Computed values

Ti<sub>5</sub>Mo<sub>3</sub> (P4/mmm) (-2.25% uniaxial strain along [001]) was studied in DFT-r2SCAN, where its mean lateral strain ε<sub>lat</sub> equals 0.798 %. Within DFT-PBEsol, Na<sub>2</sub>ScInCl<sub>6</sub> (R3) (+1.5% uniaxial strain along [1-100]) is found to have a mean lateral strain ε<sub>lat</sub> of -0.619 %. Hf<sub>5</sub>Mn<sub>4</sub>Cu (P4/mmm) (+2.4% uniaxial strain along [110]) was studied in DFT-PBEsol, where its mean lateral strain ε<sub>lat</sub> equals -0.831 %. Within DFT-r2SCAN, Ti3W3Al2C4 (P3m1) (-1.6% uniaxial strain along [0001]) is found to have a mean lateral strain ε<sub>lat</sub> of 0.422 %.